First-principles data

* cubic Ba2LiO6Os in Fm-3m: r2SCAN meta-GGA reflectance (450 nm) 31 %, reflectance (550 nm) 26 %, reflectance (633 nm) 23 %, reflectance (650 nm) 22 %
* monoclinic I4Ra4Sn in C2/m: r²SCAN+rVV10 volume 49 Å³/atom